First-principles data

gaseous AuI, name: gold monoiodide by B2GP-PLYP-D3(BJ)//ωB97X-D3(BJ) (remark: not checked against measurements; includes a large, rough spin-orbit shift) => vertical IP 9.03 eV, adiabatic ionisation potential (AIP) 9.03 eV
gaseous RuCp(CO)2, name: dicarbonyl(cyclopentadienyl)ruthenium by PBE0-D3(BJ)//ωB97X-D3(BJ) (remark: not checked against measurements) => vertical IP 7.25 eV, adiabatic ionisation potential (AIP) 6.94 eV, E(neutral) − E(anion) with both at the neutral equilibrium geometry 1.28 eV, EA (adiabatic) 1.77 eV, vertical electron detachment energy of the anion 2.22 eV
gaseous SiMe3(CH2tBu), name: trimethyl(neopentyl)silane by r2SCAN-D4//ωB97X-D3(BJ) (remark: not checked against measurements) => vertical IP 9.20 eV, adiabatic ionisation potential (AIP) 8.39 eV
gaseous Mo(CO)2(CNMe), name: dicarbonyl(methyl isocyanide)molybdenum by CCSD(T)//ωB97X-D3(BJ) => vertical IP 7.11 eV
gaseous SiH(NH2)2, name: diamidohydridosilicon by B2GP-PLYP-D3(BJ)//ωB97X-D3(BJ) (remark: not checked against measurements) => vertical IP 7.22 eV, adiabatic ionisation potential (AIP) 5.80 eV, E(neutral) − E(anion) with both at the neutral equilibrium geometry -0.02 eV, EA (adiabatic) 0.69 eV, vertical electron detachment energy of the anion 1.60 eV
gaseous MoO2ClBr, name: bromochlorodioxomolybdenum by ωB97M-V//ωB97X-D3(BJ) (remark: not checked against measurements) => vertical IP 11.45 eV, adiabatic ionisation potential (AIP) 11.12 eV, E(neutral) − E(anion) with both at the neutral equilibrium geometry 2.20 eV, EA (adiabatic) 2.84 eV
gaseous SiMe2(SMe), name: (methanethiolato)dimethylsilicon by B2GP-PLYP-D3(BJ)//ωB97X-D3(BJ) (remark: not checked against measurements) => vertical IP 7.06 eV, adiabatic ionisation potential (AIP) 5.99 eV, E(neutral) − E(anion) with both at the neutral equilibrium geometry 0.55 eV, EA (adiabatic) 1.22 eV, vertical electron detachment energy of the anion 1.92 eV
gaseous Si(NMe2)(OMe), name: (dimethylamido)(methoxo)silicon by CCSD(T)//ωB97X-D3(BJ) (remark: not checked against measurements) => vertical IP 8.63 eV, adiabatic ionisation potential (AIP) 8.08 eV